Computed values

[r²SCAN] Ti₆PdGe (Pm3̄): shear modulus = 62.2 GPa, Young's modulus = 162 GPa, Poisson ratio = 0.30, density = 6.05 g/cm³, hydrostatic bulk modulus = 137 GPa, universal anisotropy index = 0.05